DFT results

When murdochite-type Mg6MnO8 (-1% uniaxial deformation along [001]) is calculated with DFT (PBEsol), the volume is 9.7 Å³ per atom.